Simulation summary

## polar orthorhombic (Pca21) ZrO2 with Ce on 6.25% of the cation sites, (111) epitaxial film, -1% biaxial strain, alloy modeled by one Zr30Ce2O64 SQS
r2SCAN results
remark: not checked against measurements
lattice constant a: 5.277 Å
lattice constant b: 5.085 Å
lattice constant c: 5.114 Å